First-principles data

CdSnP2 (R3m) | PET-OMAD-S (machine-learned potential) | heat of formation -0.02 eV/atom [lab value: CdSnP2 (I-42d): formation enthalpy = -89.8 kJ/mol]